First-principles data

At the MS2 level, cubic Co3Fe (Pm-3m) shows a mean density of states in a window of roughly ±0.2 eV centred on EF of 0.640 states/eV per atom, a spin polarization around the Fermi energy of -57.35 % and a largest local magnetic moment (spin contribution) of 2.776 μB.
According to r²SCAN+D3(BJ), trigonal WSnS3Te (P3m1) has a mean density of states in a window of roughly ±0.2 eV centred on EF of 0.535 states/eV per atom.
According to PBEsol, trigonal WTi3CN3 (P3m1) (+1% axial strain in the [11-20] direction) has a mean density of states in a window of roughly ±0.2 eV centred on EF of 0.674 states/eV per atom.
According to PBEsol, hexagonal Ir5Ni (P-6m2) has a mean density of states in a window of roughly ±0.2 eV centred on EF of 1.257 states/eV per atom.
According to PBEsol, orthorhombic ZrTa2TiSi4 (Pmm2) (+1.5% axial strain in the [010] direction) has a mean density of states in a window of roughly ±0.2 eV centred on EF of 0.557 states/eV per atom.
At the r²SCAN level, tetragonal ordered Rb0.5Li0.5Au (P4/mmm) (at 8 GPa) shows a mean density of states in a window of roughly ±0.2 eV centred on EF of 0.207 states/eV per atom.
According to LDA, trigonal MoWCrN3 (P3m1) has a mean density of states in a window of roughly ±0.2 eV centred on EF of 0.693 states/eV per atom.
At the SCAN level, tetragonal In3Te2S (I4/mmm) shows a mean density of states in a window of roughly ±0.2 eV centred on EF of 0.422 states/eV per atom.
According to LDA (VWN), trigonal Ir2Si3 (P-3m1) has a mean density of states in a window of roughly ±0.2 eV centred on EF of 0.238 states/eV per atom.
According to PBEsol, Pt2GeSi (Pmn21) (at 10 GPa) has a mean density of states in a window of roughly ±0.2 eV centred on EF of 0.223 states/eV per atom.
According to PBE, tetragonal KIn2CP (P4mm) (remark: doubtful) has a mean density of states in a window of roughly ±0.2 eV centred on EF of 0.169 states/eV per atom.
At the PBEsol level, cubic LiRhAl2 (Fm-3m) (+1% biaxial strain parallel to (001)) shows a mean density of states in a window of roughly ±0.2 eV centred on EF of 0.368 states/eV per atom, an average Fermi velocity of 8.099 10⁵ m/s, a strain energy per atom of 1.012 meV per atom and an average in-plane stress (tensile positive) of 1.321 GPa.
At the LDA level, cubic SbBa3 (Fm-3m) shows a mean density of states in a window of roughly ±0.2 eV centred on EF of 1.523 states/eV per atom and an average Fermi velocity of 3.112 10⁵ m/s.
At the rev-vdW-DF2 level, trigonal CuGe2SnO5 (P3m1) (-0.75% axial strain in the [1-100] direction) shows a mean density of states in a window of roughly ±0.2 eV centred on EF of 0.256 states/eV per atom, a strain energy per atom of 0.325 meV per atom and an axial stress under uniaxial loading (tensile positive) of -0.871 GPa.
At the SCAN level, NaAu2 (Fd-3m) (at 7.5 GPa) (remark: doubtful) shows a mean density of states in a window of roughly ±0.2 eV centred on EF of 0.204 states/eV per atom.
At the WC level, β′-AgZn (+1% axial strain in the [111] direction) shows a mean density of states in a window of roughly ±0.2 eV centred on EF of 0.251 states/eV per atom and an average Fermi velocity of 14.01 10⁵ m/s.
At the LDA level, Pb2Si3C4Ge (P3m1) shows a mean density of states in a window of roughly ±0.2 eV centred on EF of 0.152 states/eV per atom.
According to PBE, tetragonal SrCaPb2O6 (P4/mmm) (fixed SrCaZr2O6 cell) has a mean density of states in a window of roughly ±0.2 eV centred on EF of 0.048 states/eV per atom.
According to PBEsol, hexagonal ZrTaNb2N4 (P-6m2) (-3% axial strain in the [0001] direction) has a mean density of states in a window of roughly ±0.2 eV centred on EF of 0.251 states/eV per atom, a strain energy per atom of 18.71 meV per atom and an axial stress under uniaxial loading (tensile positive) of -17.76 GPa.
According to PBE, In3BP2As2 (R3m) has a mean density of states in a window of roughly ±0.2 eV centred on EF of 0.037 states/eV per atom, a GH of 27.56 GPa, a Hill-averaged Young's modulus of 71.88 GPa, a single-crystal elastic constant C11 of 90.41 GPa, a single-crystal elastic constant C12 of 46.29 GPa and a single-crystal elastic constant C13 of 35.57 GPa.
At the PBE+D3 level, tetragonal Mg6Zn2CN (P4/mmm) shows a mean density of states in a window of roughly ±0.2 eV centred on EF of 0.330 states/eV per atom.
At the PBEsol level, orthorhombic MnRu3 (Pmmm) shows a mean density of states in a window of roughly ±0.2 eV centred on EF of 1.121 states/eV per atom, an average Fermi velocity of 3.870 10⁵ m/s, a spin polarization around the Fermi energy of 6.28 % and a largest local magnetic moment (spin contribution) of 1.922 μB.
According to optB88-vdW, rhombohedral BiAlSb2Te6 (R3m) (+0.8% biaxial strain parallel to (0001)) has a mean density of states in a window of roughly ±0.2 eV centred on EF of 0.033 states/eV per atom, a strain energy per atom of 1.003 meV per atom and an average in-plane stress (tensile positive) of 0.592 GPa.
At the r²SCAN level, face-centered cubic antimony shows a mean density of states in a window of roughly ±0.2 eV centred on EF of 0.687 states/eV per atom and an average Fermi velocity of 14.10 10⁵ m/s.